Calculated properties

With PBEsol, we obtain for Y$_{4}$ScS$_{4}$ in I4/m an E$_{form}$ of -1.88 eV atom⁻¹.

With PBEsol, we obtain for a L12 Ni$_{3}$Sn(111) slab in Pm$\bar{3}$m (8.5 Å thick) a surface energy γ of 1.65 J/m2.

With PBEsol, we obtain for BaSr$_{4}$Nb$_{4}$O$_{15}$ in P3m1 an average volume per atom of 13.4 Å3/atom.

With MACE-MPA-0 (machine-learned potential), we obtain for HfTi4C5 in I4/m a VRH shear modulus G of 190.8 GPa, a Young's modulus (Voigt–Reuss–Hill average) of 457.3 GPa, an elastic modulus C$_{11}$ of 536.1 GPa, an elastic modulus C$_{12}$ of 121.9 GPa, an elastic modulus C$_{13}$ of 98.23 GPa and an elastic modulus C$_{33}$ of 562.6 GPa.

Calculations on a neutral Nb vacancy (site 1 of 4) in TaNb2CN2 in P3m1 (48-atom cell) with HSE06 yield a density of states within about 0.4 eV of the Fermi energy of 0.240 states/eV per atom.

With r2SCAN, we obtain for a (110) slab of ordered Hg$_{0.5}$Zn$_{0.5}$S (about 8 Å thick, orientation given in the ordered crystal's axes, with tellurium in place of the outermost sulfur) an EA of 3.80 eV.

Calculations on Hf$_{3}$Pd$_{4}$Ge$_{2}$Si$_{2}$ in C2/m with vdW-DF-C09 yield a density of states within about 0.4 eV of the Fermi energy of 0.330 states/eV per atom.

Calculations on a Nb$_{10}$Ge$_{7}$(11$\bar{2}$0) slab in P$\bar{3}$1m (7.8 Å thick) with HSE06 yield a density of states within about 0.2 eV of the Fermi energy of 0.403 states/eV per atom.

With r2SCAN, we obtain for a (110) film of Ti2NbSb (about 10 Å thick (on the ordered crystal's own axes)) a density of states within about 0.2 eV of the Fermi energy of 0.866 states/eV per atom.

Calculations on PbCdBr$_{2}$I$_{2}$ in C2/m with LDA yield a m$_{h}$* (harmonic average over directions) of 0.783 m0.

With HSE06, we obtain for a S atom occupying a Se lattice site (S$_{\mathrm{Se}}$) in LiHSe in Cc (1/24 substitution) a theoretical maximum bandgap in the neighbourhood of the Fermi energy of 3.858 eV and a theoretical energy of the lowest unoccupied state relative to the highest occupied state of 3.858 eV.

With SevenNet-0 (machine-learned potential), we obtain for Mg$_{3}$Y$_{3}$PdCu$_{2}$ in P$\bar{6}$2m a bulk modulus of 60 GPa.

With HSE06, we obtain for Li substituting for Cu (site 1 of 2) in Cu6InGa in P-6m2 (1 in 36) (remark: doubtful: it includes the strain energy of another functional's geometry) an energy of substitution of -0.31 eV.

Calculations on a Mo atom occupying a Zr lattice site (Mo$_{\mathrm{Zr}}$) (site 2 of 4) in Zr$_{5}$Te$_{6}$ in P$\bar{3}$m1 (1/15 substitution) with r2SCAN yield an a-axis length of 11.78 angstrom, a c lattice constant of 7.114 angstrom, an average distance from the dopant site to its 6 nearest neighbors of 2.858 angstrom and a change in average atomic volume of -1.118 %.

Calculations on a Sn atom occupying a Nb lattice site (Sn$_{\mathrm{Nb}}$) in Mg$_{2}$ScNbO$_{6}$ in R3 (1/4 substitution) with r2SCAN+D3(BJ) yield an energy of substitution of 6.32 eV.

Calculations on the (10-10) surface of Pt2PdSn6 in P-3m1 (7.9 Å film) with HSE06 (remark: doubtful: it includes the strain energy of another functional's geometry) yield a surface energy γ of 0.79 J/m2.